Formula	Space group	Theory	Result	measured
Ag2SnSe2	R-3m	r²SCAN	normalized first moment of the occupied Se 4p projected density of states about EF -3.51 eV	-
Y4GeSb2Te	P2/m	r2SCAN+rVV10	formation enthalpy -1.38 eV per atom	-
GaAu2Ti2	Cmmm, no. 65	r²SCAN	total magnetic moment per atom 0.00 μB per atom	-
Hg2SbF5	P1, no. 1	r2SCAN+rVV10 shifted to the HSE06 gap	static index of refraction (electronic only) 2.04; high-frequency dielectric constant ε∞ 4.18; refractive index at a wavelength of 589 nm 2.19; birefringence Δn at long wavelengths 0.620; double refraction for 589 nm light 0.860; direct absorption onset at α = 1 μm⁻¹ 3.15 eV	-
Ca3WO6	C2/m	r²SCAN	energy above the hull (EAH) 44 meV/atom; cohesive energy 6.15 eV per atom; theoretical density 5.08 g/cm³; ΔHf (incl. SOC) -3.018 eV per atom	Ca3WO6 (P21/c): formation enthalpy = -2933 kJ/mol (298 K)
Ir4La2LiGe3	P-4m2, no. 115	r²SCAN	average Li Bader charge 0.84 e; average La Bader charge 1.62 e; average Ir Bader charge -1.16 e; average Ge Bader charge 0.18 e	-
Co2PtSi4	R-3m	r²SCAN	width of the hyperbolic frequency range 0.00 eV; average interband contribution to Im(ε) in the 800–2500 nm range 19	-
LaY2Mg	Immm	r²SCAN	electric field gradient Vzz at La -6.26 ×10²¹ V/m²; electric field gradient asymmetry η at the lanthanum nucleus 0.09; absolute value of eQV_zz/h at the lanthanum nucleus 31.2 MHz; maximum lanthanum nuclear quadrupole resonance (NQR) frequency 6.68 MHz; electric field gradient Vzz at Y -4.07 ×10²¹ V/m²; electric field gradient asymmetry η at the yttrium nucleus 0.39	-
Ir3ZrCa2	P63/mmc, no. 194	r²SCAN	average Ca Bader charge 1.33 e; average Zr Bader charge 1.48 e; average Ir Bader charge -1.38 e	-
Mg3Au4	R-3	r²SCAN	V/N 17.5 Å3/atom	-
CeCo9Ge4	I4/mcm	r²SCAN	mean Bader atomic volume of cerium 19.5 Å³; mean Bader atomic volume of cobalt 11.8 Å³; mean Bader atomic volume of germanium 14.9 Å³	-
NpLiKCl6	P-31c, no. 163	r2SCAN+rVV10	magnetic polarization J 0.14 T	-
PtRhLa2Ge4	Amm2, no. 38	r²SCAN	interband part of Im ε(ω) at a photon energy of 0.5 eV 38; interband part of Im ε(ω) at a photon energy of 0.75 eV 33; interband part of Im ε(ω) at a photon energy of 1 eV 24; interband part of Im ε(ω) at a photon energy of 1.25 eV 20; interband part of Im ε(ω) at a photon energy of 1.5 eV 16; interband part of Im ε(ω) at a photon energy of 2 eV 13	-
SrCa3Au4	P4/mmm	r²SCAN	CIE 1976 lightness 68; CIELAB red-green coordinate a* 21; CIELAB b* 0.00; chroma C* 21	-
CuIrNiSr	R3m, no. 160	r²SCAN	CIE 1976 lightness 77; CIELAB red-green coordinate a* -1; CIELAB b* -1; chroma C* 2	-
CrAg3F6	R-3c, no. 167	r2SCAN+U	effective density of states in the valence band at 300 K 6.4e+20 cm^-3; energy separation to the next valence band of the same spin 0.00 eV; energy distance to the opposite-spin VBM 0.23 eV	-
NaAgC2O6	R-3, no. 148	r²SCAN	formation enthalpy -1.21 eV per atom	-
IOCl	P21/c, no. 14	r2SCAN+rVV10	mean Bader atomic volume of iodine 26.9 Å³; mean Bader atomic volume of chlorine 29.7 Å³; mean Bader atomic volume of oxygen 15.4 Å³	-
CuNi2Ba	R-3m, no. 166	r²SCAN	width of the hyperbolic frequency range 0.19 eV; average interband contribution to Im(ε) in the 800–2500 nm range 18	-
RuRbF6	R-3m, no. 166	HSE06	calculated Eg (direct) 3.93 eV	-
Ir2Rh3Cr3	Immm, no. 71	r²SCAN	real part of the relative permittivity at 633 nm -8.1; optical dielectric constant (imaginary part, 633 nm) 35	-
CuFe5P6O24	R3, no. 146	r2SCAN+U	calculated derivative of the smallest direct gap with respect to ln V -2.74 eV; relative change in magnetic moment per unit volumetric strain, (dM/M)/(dV/V) 0.02; B 151 GPa	-
Bi2GeO5	Cmc21, no. 36	r²SCAN	splitting of the top two valence bands 0.26 eV	-
Sn3Au4Sr2Sb	P-4m2, no. 115	r²SCAN	interband part of Im ε(ω) at a photon energy of 0.5 eV 89; interband part of Im ε(ω) at a photon energy of 0.75 eV 51; interband part of Im ε(ω) at a photon energy of 1 eV 31; interband part of Im ε(ω) at a photon energy of 1.25 eV 19; interband part of Im ε(ω) at a photon energy of 1.5 eV 15; interband part of Im ε(ω) at a photon energy of 2 eV 13	-